Crystal & Symmetry & Case & Functional & Remark & Result \\
\hline
bare monoclinic HfO2(-111) & - & reaction Ta(NMe2)5 → Ta(NMe2)4* + NMe2* (dissociative adsorption), 1.31 nm² cell & r2SCAN+rVV10 & - & Bader charge of the reacting Hf atom at the transition state 2.71 e; Bader charge of the reacting O atom at the transition state -1.34 e; Bader charge of the reacting Ta atom at the transition state 2.76 e; Bader charge of the reacting N atom at the transition state -1.22 e \\
amorphous indium gallium oxide with an atomic In:Ga ratio of 1:5 & - & O atom (bonded to 3 Ga; 3.03 Å from the defect) at an O vacancy (charge 0; the missing O was bonded to 1 In and 2 Ga; nearest metals Ga at 1.5 Å, Ga at 1.7 Å, In at 2.2 Å, Ga at 3.5 Å and Ga at 3.6 Å) & LAK on r2SCAN geometries & such values missed their lab check; a learned potential made the glass & quadrupole coupling C_Q of ¹⁷O 4.90 MHz \\
clean GaAs(001)-c(4×4)β, strained by +3.0% in its plane & - & neutral Zn atom on Ga's site, 1.35 nm² cell & HSE06-D3(BJ)//r2SCAN+rVV10 & r2SCAN+rVV10 missed its lab check; a carrier lies partly on the slab's underside; its electronic state is in doubt; may include the trapping of the dopant's carrier & segregation energy from the ninth atomic layer to the third atomic layer (negative if favourable) -0.55 eV; segregation energy from the ninth atomic layer to the fifth atomic layer (negative if favourable) -0.15 eV; segregation energy from the ninth atomic layer to the seventh atomic layer (negative if favourable) -0.05 eV \\
the reaction Me-amd* → CH3NC(CH3)NCH2* + H* on Ru(10-15) precovered with 17.7 Si per nm² & - & 1.35 nm² cell, Me-amd: N,N'-dimethylacetamidinate & r2SCAN+rVV10//rev-vdW-DF2 & not checked against measurements; the surface itself rearranges; the layer rearranges into a lower form than its reference; an adsorbed state may be short-lived; the layer is metastable & reaction energy (each species adsorbed separately) -0.38 eV \\
aluminum nitride & - & complex formed by substitutional yttrium on the aluminum site and substitutional carbon on the nitrogen site (YAl–CN), charge 0, spin 1/2, about C3v symmetry, nucleus: Al with 3 N at 1.88 to 1.89 Å and 1 C at 1.94 Å, 1.94 Å from the atom with the most spin, mean of 3 alike & HSE06 & - & quadrupole coupling eQVzz/h of ²⁷Al -2.92 MHz; field-gradient asymmetry η 0.59; net spin on the atom (in its Voronoi cell) 0.006 electrons; net s spin on the atom (in its PAW sphere) -0.003 electrons; net p spin on the atom (in its PAW sphere) -0.004 electrons; net d spin on the atom (in its PAW sphere) 0.006 electrons \\
C on Si's site near the interface of nitrided SiO2 on the polar faces of 4H-SiC & - & 3.2 Å into the 4H-SiC from interface 1, the Si face, (0001), of 4H-SiC against nitrided SiO2, at a site bonded to 4 C & HSE06 & one site in one model; this method missed its lab check; includes rebonding & vertical level above valence band of 4H-SiC (charge -1 to 0) 2.12 eV; relaxation energy after the vertical transition (charge -1 to 0) 0.61 eV; mass-weighted displacement ΔQ between the charge states (0/-1) 4.8 amu^½ Å \\
Pca2₁ Hf$_{0.5}$Zr$_{0.5}$O$_{2}$ with Mg on 6.25% and Ta on 12.5% of the cation sites & - & zero stress, single Hf$_{13}$Zr$_{13}$Ta$_{4}$Mg$_{2}$O$_{64}$ SQS, lowest-energy unconstrained switching path found, 32 f.u. reversed & HSE06 on r2SCAN+rVV10 geometries & - & calculated band gap (at the transition state) 5.25 eV \\
alpha-quartz silica & P3$_{2}$21, trigonal & complex formed by substitutional phosphorus on the silicon site and substitutional hafnium on the silicon site (PSi–HfSi), charge 0, spin 1/2, about C1 symmetry, nucleus: Si with 4 O at 1.60 to 1.63 Å, 3.14 Å from the atom with the most spin & HSE06 & this charge is never the stable one; the isotropic part lacks core polarization & principal ²⁹Si hyperfine value (smallest in size) -4.81 MHz; principal ²⁹Si hyperfine value (middle in size) -5.61 MHz; principal ²⁹Si hyperfine value (largest in size) -10.9 MHz \\